DFT results

HfH(cyclo[CCHCHCHCH]) adsorbed on Hf/N-terminated HfN(100) by rev-vdW-DF2 => net adsorbate charge (Bader partitioning of the electron density) -0.55 e, adsorption-induced work function shift Δφ for a surface area of 1.03 nm² per adsorbate 0.54 eV, highest harmonic vibrational frequency of the adsorbate 3124 1/cm
solid Cr(C12H18)(CO)3 (C12H18 has SMILES Cc1c(C)c(C)c(C)c(C)c1C), molecular crystal of Pbca symmetry, primitive cell containing 8 formula units by r2SCAN+rVV10//rev-vdW-DF2 (remark: the same calculation in rev-vdW-DF2 missed its lab check on differences between like compounds; melting and decomposition are ignored) => log₁₀(P_sat/Pa) at 25 °C -6.0, log₁₀(P_sat/Pa) at 125 °C -0.4, log₁₀(P_sat/Pa) at 175 °C 1.4, log₁₀(P_sat/Pa) at 225 °C 2.9, sublimation temperature at 1 Torr vapor pressure 470 K
wurtzite zinc monoxide (space group P6₃mc, hexagonal), vacant zinc site paired with copper substituting for zinc (VZn–CuZn), spin magnetic moments of 2 and 1 μB in charge states -1 and -2, respectively, metastable in charge state -1 by r2SCAN (remark: this method missed its lab check) => trap level E_t − E_v (−/2−) 0.85 eV, trap depth E_c − E_t (−/2−) 0.41 eV
a-In–Ga–Zn–O with cation ratio In:Ga:Zn = 2:3:1, O atom (of a hydroxyl; neighbours Ga at 2.18 Å (which has 5 O), In at 2.21 Å (6 O), In at 2.45 Å (4 O); H at 0.971 Å; 0.97 Å from the defect) at interstitial H (charge -1; as a hydroxyl; nearest metals Ga at 2.5 Å, In at 2.7 Å, Ga at 2.9 Å, In at 2.9 Å and Ga at 3.1 Å) by r2SCAN ΔSCF (remark: a learned potential made the glass; metals trap two of the electrons, and in HSE06 such forms are almost never as stable as charge +1; without the cell's charged background, about 0.2 eV higher per unit of positive charge) => ΔBE(O 1s) relative to the O mean in the defect-free film 0.75 eV